HSE run on ordered In0.5Al0.5P (P-4m2), Ta_Al defect finished: shortest Ta–P bond length, q = -1 = 2.45 Å, displacement of Ta from the lattice site in charge state -1 = 0.12 Å
DD-RSH-CAM run on ordered Ga0.25Al0.75P (P-43m), Ta_Al defect, ordered alloy finished: shortest Ta–P bond length, q = +2 = 2.40 Å, displacement of Ta from the lattice site in charge state +2 = 0.01 Å, shortest Ta–P bond length, q = 0 = 2.44 Å, displacement of Ta from the lattice site in charge state 0 = 0.01 Å